Task: estimate the PBEsol at r2SCAN's lattice result for B on Si's site next to C on Si's site in β-Si3N4 [P63/m] (charge +1, Cs symmetry) (remark: further local modes may be missing).
Answer: average distance between the defect C atom and 3 neighboring N atoms 1.391 angstrom and average distance between the defect B atom and 4 neighboring N atoms 1.572 angstrom